| compound | space group | case | experiment | functional | remark | result |
|---|---|---|---|---|---|---|
| cyclo[C(CH$_{2}$CH$_{3}$)(SiI$_{2}$)CHCHCHCH]/IrSi(011), Si-terminated (axes b < a < c) | - | - | - | RPBE//rev-vdW-DF2 | the same calculation in rev-vdW-DF2 missed its lab check | formation energy with CH$_{4}$(g), SiH$_{4}$(g), HI(g) and H$_{2}$(g) as reference species 5.95 eV |
| electron-induced heterolytic dissociation SiCl$_{2}$(PH$_{3}$) → SiCl$_{2}$⁻ + PH$_{3}$⁺ in the gas phase | - | - | - | CCSD(T)//ωB97X-D3(BJ) | not checked against measurements | E$_{th}$ (thermochemical, 0 K) 8.91 eV |
| GaP (gallium monophosphide) | - | Ni$_{Ga}$ | GaP (F-43m): defect level above the valence band = 500 meV, or 0.5 eV (for Ni, deep acceptor, Ni3+ (d7)), defect level below the conduction band = 0.82 eV (for Ni, acceptor, one of two levels) | DD-RSH-CAM | may be too deep; less sure for a partly filled d or f shell; this method missed its lab check | (-/0) CTL above the VBM 0.43 eV; (-/0) CTL below the CBM 1.88 eV |
| non-crystalline Si$_{3}$N$_{4}$ with 4.3 surface NH$_{2}$ and 4.3 surface NH per square nanometer | - | reaction N-H* + GeCl4 → N-GeCl3* + HCl, A = 1.16 nm², P = 10 Pa | - | transition-state theory on r2SCAN+rVV10 | this method missed its lab check on sticking probabilities; includes a surface proton's move; its edge-sharing tetrahedra may be unusually reactive; one patch of a glass that a learned potential made; the slab has a lower form | Arrhenius activation energy referenced to the adsorbed state at 250 °C 0.69 eV; log10 of the first-order pre-exponential factor for reaction of the adsorbed species in s⁻¹ at 250 °C 12.1; log10 of the surface reaction rate constant relative to the adsorbed state, k in s⁻¹, T = 250 °C 5.4 |
| aqueous [MnF6]³⁻ | - | octahedral, quintet | - | B3LYP-D4/C-PCM with no outer waters | - | minimum bond length r$_{min}$(Mn–F) 1.894 angstrom; longest Mn–F bond distance 2.158 angstrom |
| vanadium–mercury neutral-atom pair in isolation | - | state: lowest found, energy reference: free atoms | - | scalar-relativistic LDA | not checked against measurements | interaction energy at a separation of 0.3 Å 10214.2 eV; interaction energy at a separation of 0.35 Å 6815.7 eV; interaction energy at a separation of 0.4 Å 4653.1 eV; interaction energy at a separation of 0.45 Å 3274.6 eV; interaction energy at a separation of 0.5 Å 2372.9 eV; interaction energy at a separation of 0.6 Å 1312.8 eV |
| gas-phase dissociative ionization e⁻ + Ru(CO)3(py) → Ru(CO)3⁺ + pyridine + 2 e⁻ | - | py: pyridine | - | B2GP-PLYP-D3(BJ)//ωB97X-D3(BJ) | not checked against measurements | E$_{th}$ (thermochemical, 0 K) 9.62 eV |
| gaseous RuCp(SiH3)(CO) | - | name: carbonyl(cyclopentadienyl)(silyl)ruthenium | - | ωB97X-D3(BJ) | - | Hirshfeld atomic charge of Ru 0.16 e; Hirshfeld fragment charge of Cp -0.03 e; q$_{Hirshfeld}$(SiH3) -0.03 e; Hirshfeld charge on the CO ligand -0.11 e |
| O$_{3}$ adsorbed on OH-terminated amorphous SiO$_{2}$ (4.1 OH nm⁻²) | - | coverage 0.69 × 10¹⁴ cm⁻², molecular state | - | r2SCAN+rVV10 | this method missed its lab check; one small patch, and a learned potential made the glass; the surface is metastable, as it has a lower form | E$_{ad}$ (negative values indicate attraction to the surface) -0.39 eV |
| substitutional defect P_Se in an unsupported 2H-MoSe$_{2}$ sheet one monolayer thick | - | - | - | r2SCAN+rVV10 + SOC | such values missed their lab check | (0/+) CTL above the VBM -0.50 eV; (0/+) CTL below the CBM 1.96 eV; charge-state transition energy E(+1/0) on the absolute vacuum scale -5.98 eV; (-/0) CTL above the VBM 0.47 eV; (-/0) CTL below the CBM 0.99 eV; charge-state transition energy E(0/-1) on the absolute vacuum scale -5.01 eV |
| Er-doped polar orthorhombic Hf$_{0.5}$Zr$_{0.5}$O$_{2}$ (Pca2₁) with Er on 6.25% of cation sites and charge-compensating vacancies on 1.56% of O sites | - | one Hf$_{15}$Zr$_{15}$Er$_{2}$O$_{63}$ quasi-random supercell as a single-domain (111) film, equibiaxial strain of +2%, Voigt axes set with 1 on the long axis and 3 on the polarization vector counted from the fluorite structure | - | r2SCAN | not checked against measurements | C44 76 GPa; C55 49 GPa; C66 93 GPa |
| AlF$_{3}$ in the amorphous phase | - | reaction Al* + 3 F* + 2 HI(g) → Al vacancy + AlFI2(g) + 2 HF(g) at a top Al atom (originally bonded to 5 F), surface area of 1.39 nm² per cell | - | ωB97M-V//r2SCAN+rVV10 | r2SCAN+rVV10 missed its lab check on which materials etch; one site of one small amorphous model | overall reaction energy per atom removed 4.85 eV |
| tetragonal polymorph of Hf$_{0.5}$Zr$_{0.5}$O$_{2}$ (P42/nmc) with 12.5% of its cation sites taken by Lu and 12.5% by Nb | - | zero stress, one Hf$_{12}$Zr$_{12}$Lu$_{4}$Nb$_{4}$O$_{64}$ special quasirandom structure (SQS) | - | r2SCAN+rVV10 | - | density ρ 8.258 g/cm^3; effective polar vibrational mode frequency 229 cm-1 |
| gaseous YCp2 | - | name: bis(cyclopentadienyl)yttrium | - | ωB97X-D3(BJ) | - | zero-point vibrational energy (ZPVE) 4.590 eV |
| Mo(110) with 3.6 F per nm² on its terrace | - | etch step *MoO + *F → MoOF(g) (the Mo is an adatom, and takes F from the terrace), 1.12 nm² cell | - | transition-state theory on RPBE//r2SCAN+rVV10 | not checked against measurements; the products lie above the transition state | log10 of the rate constant of the barrier-crossing step at 25 °C, with k in s⁻¹ 9.3; log10 of the rate constant of the barrier-crossing step at 250 °C, with k in s⁻¹ 10.9; log10 of the rate constant of the barrier-crossing step at 600 °C, with k in s⁻¹ 11.7 |
| splitting of the Si–Br bond in Si(SiH$_{3}$)$_{3}$–Br (a cluster mimicking Si after halogen-based etching) on reaction with H$_{3}$PO$_{4}$ under aqueous conditions | - | 3 extra explicit H2O, [etchant] = 1 M, associative pathway | - | PBE0-D3(BJ)/SMD//B3LYP-D4 | this method missed its lab check; no saddle was found, so a constrained structure stands in for it | ΔG$_{TS2}$ relative to the free reactants (Si-Br breaking, T = 25 °C) 54.2 kJ/mol |
| gas-phase reaction MoF2Cl3 → MoFCl3 + F | - | - | - | a collision-limit estimate on ωB97M-V//PBE0-D3(BJ) | not checked against measurements | common logarithm of an upper bound on the high-pressure-limit rate constant in s⁻¹ at 200 °C -19.2; common logarithm of an upper bound on the high-pressure-limit rate constant in s⁻¹ at 300 °C -12.8; common logarithm of an upper bound on the high-pressure-limit rate constant in s⁻¹ at 400 °C -8.4 |
| the gas-phase ion-pair formation e⁻ + ReO3Cl → ReO2Cl⁺ + O⁻ + e⁻ | - | - | - | PBE0-D3(BJ)//ωB97X-D3(BJ) | not checked against measurements | E$_{th}$ (thermochemical, 0 K) 14.27 eV |
| GaSb | F-43m | Lomer edge dislocation, Burgers vector 1/2⟨110⟩, line along ⟨110⟩, glide plane (001), core structure: 5/7 ring, dipole array with cores 22 Å apart | - | r2SCAN | not checked against measurements; the cell has little or no gap, so it may not be converged; the crystal between the cell's cores is strongly sheared | shortest Ga-Sb bond length at the Sb core 2.56 angstrom; d$_{max}$(Ga–Sb) at the Sb core 2.89 angstrom; d_Sb-Sb (Sb core) 2.87 angstrom |
| freestanding (100)-oriented monoclinic HfO$_{2}$ (P21/c) thin film with a thickness of 6 cation layers | - | with 2 adsorbed HF per face in a 27 Å² surface unit cell | - | HSE06 on r2SCAN+rVV10 geometries | not checked against measurements | surface energy σ (mean of both faces, relative to the crystal and free HF at 0 K) -0.73 J/m²; energy measured from the monoclinic (P21/c) bulk and a reservoir of free HF at 0 K -205.6 meV per cation; E$_{ads}$ per HF on the clean slab (negative if exothermic) -2.163 eV |
| iridium (111) surface, bare before adsorption, with 15.7 × 10¹⁴ N atoms/cm² adsorbed | - | removal of one surface atom as Ir(g), surface area of 0.76 nm² per cell | - | r2SCAN+rVV10 | not checked against measurements; a rebuilt layer, which a real surface needn't reach; an upper bound | energy cost of removal at the easiest site found, with any ligands abstracted from the surface 8.93 eV |
| ZnF$_{2}$(110) | - | ligand transfer F* + HCl → Cl* + HF, which hands Cl to a top Zn atom (originally bonded to 5 F), surface area of 1.65 nm² per cell | - | ωB97M-V//r2SCAN+rVV10 | not checked against measurements | ΔE$_{rxn}$ (separated reactants → separated products) -0.11 eV; energy of reaction from the isolated reactants to the adsorbed products, without desorption -0.80 eV; energy change on desorption of the gaseous product 0.68 eV; energy of the separated products relative to the separated reactants, in the most stable surface configuration found -0.29 eV |
| the reaction AlH(CH3)2Br* → Al(CH3)2Br* + H* on Al/Sc-terminated Al3Sc(111) | - | - | - | harmonic transition-state theory on rev-vdW-DF2 | this method missed its lab check on barriers; only an estimate, as no saddle converged | base-10 logarithm of the forward reaction rate constant in s⁻¹ at 200 °C 13.0; base-10 logarithm of the forward reaction rate constant in s⁻¹ at 300 °C 13.0; base-10 logarithm of the forward reaction rate constant in s⁻¹ at 400 °C 12.9; log10 of the backward rate constant in site⁻¹ s⁻¹ at 300 °C and unit coverages 11.0 |
| the first transition state in the aqueous cleavage of the Si-N bond of Si(OPO(OH)2)(OH)2-NHSiH3 (a cluster model of nitride in phosphoric acid) by water (helped by H3PO4) | - | 3 further explicit waters, etchant at 1 mol/L, associative path; at this point: Si-O forms | - | B3LYP-D4/C-PCM | - | Si–N(leaving group) distance 1.863 angstrom; magnitude of the imaginary wavenumber 133 cm-1; bond-forming Si–O distance 2.363 angstrom; entering group–reaction centre–leaving group angle 176 ° |
| gas-phase dissociative ionization e⁻ + Hdmae → NMe2⁺ + CH2CH2OH + 2 e⁻ | - | parent molecule: 2-dimethylaminoethanol | - | ωB97M-V//ωB97X-D3(BJ) | a ground state's spin is unsure; the ion is taken intact, though it has a lower isomer | E$_{th}$ (thermochemical, 0 K) 12.21 eV |
| orthorhombic Si$_{2}$N$_{2}$O (disilicon dinitride oxide) | Cmc2$_{1}$, No. 36 | V$_{Si}$, charge -1, spin 1/2, about C1 symmetry, nucleus: O with 2 Si at 1.63 Å, 2.59 Å from the atom with the most spin | - | DD-PBE0 on HSE06 geometries | this charge is never the stable one | ¹⁷O Fermi contact term -10.6 MHz; ¹⁷O dipolar hyperfine coupling T (A∥ = a$_{iso}$ + 2T) -7.77 MHz; ¹⁷O quadrupole coupling constant -5.33 MHz; atomic spin population (Voronoi partitioning) 0.041 electrons |
| amorphous In-Ga-Zn-O (In:Ga:Zn = 2:1:2) | - | O atom (neighbours Ga at 1.81 Å (which has 4 O), In at 2.01 Å (4 O), Zn at 2.02 Å (4 O); 1.88 Å from the defect) at an O vacancy (charge +2; the missing O was bonded to 2 In, 1 Ga and 1 Zn; nearest metals Ga at 2.1 Å, Zn at 2.4 Å, In at 2.4 Å, In at 2.6 Å and Ga at 3.2 Å), 1 eV smearing, energy calibration from the experimental ZnO peak position | - | LAK with a full core hole on r2SCAN geometries | not checked against measurements; a learned potential made the glass | σ$_{peak}$ (O K-edge absorption, 1st of 4 peaks) 1.02 Mb; O K-edge XAS intensity at the top of peak 2 of 4 (as a cross section) 0.69 Mb; O K-edge NEXAFS cross section at the 3rd of 4 maxima 0.59 Mb; O K-edge absorption cross section at the 4th of 4 peaks 0.52 Mb |
| the gas-phase reaction SnCl3(OH) → SnCl3 + OH | - | - | - | a collision-limit estimate on ωB97M-V//PBE0-D3(BJ) | not checked against measurements | common logarithm of an upper bound on the high-pressure-limit rate constant in s⁻¹ at 200 °C -21.8; common logarithm of an upper bound on the high-pressure-limit rate constant in s⁻¹ at 300 °C -15.0; common logarithm of an upper bound on the high-pressure-limit rate constant in s⁻¹ at 400 °C -10.2 |
| gas-phase reaction MoO2Br2 + C6H5OH → MoO(OC6H5)(OH)Br2 | - | second reactant: a molecular model of a phenolic hydroxyl; surface modeled: an oxidised carbon mask, or a resist | - | r2SCAN-D4//ωB97X-D3(BJ) | not checked against measurements | enthalpy barrier at 298 K with respect to the free reactants on the singlet potential energy surface 54.9 kJ/mol |
| amorphous In-Ga-Zn-O (In:Ga:Zn = 1:3:6) | - | O atom (bonded to 1 In, 1 Ga and 1 Zn; 1.54 Å from the defect) at interstitial H (charge +1; as a hydroxyl; nearest metals Zn at 2.2 Å, Zn at 2.4 Å, Zn at 2.4 Å, Ga at 2.6 Å and Zn at 2.8 Å) | - | HSE06 on r2SCAN geometries | such values missed their lab check; a learned potential made the glass; includes a lasting rearrangement of the glass | ¹⁷O QCC (C_Q) -3.81 MHz |
| bare Ru(0001) surface | - | C atom (bonded to H, C and N, and to Ru of the surface; one of 2 alike) of intact adsorbed 1,3-dimethylimidazol-2-ylidene, surface coverage 0.99 nm⁻² | - | r2SCAN on r2SCAN+rVV10 geometries | - | Bader atomic charge q(C) in the electronic ground state 0.22 e; Bader atomic charge q(C) in the core-hole final state, hole charge counted -0.81 e; adsorbate's uptake of Bader electrons in response to core ionisation (overstates the charge transfer) 0.87 |
| aqueous cleavage of the Si-O bond of SiH2(SiH3)-OH (a cluster model of silicon) by HF with H3O⁺ | - | 1 M pre-complexed etchant, +3 explicit H2O, associative route | - | ωB97M-V/SMD//B3LYP-D4 | this method missed its lab check | electronic energy of the reactant complex relative to the isolated reactants -33.5 kJ/mol; electronic energy change from the isolated reactants to the first TS (silicon–fluorine bond formation and 2 hydrogen transfers) -11.3 kJ/mol; adduct-intermediate electronic energy measured from the reactants at infinite separation -53.9 kJ/mol; electronic energy of the product complex relative to the isolated reactants -58.5 kJ/mol |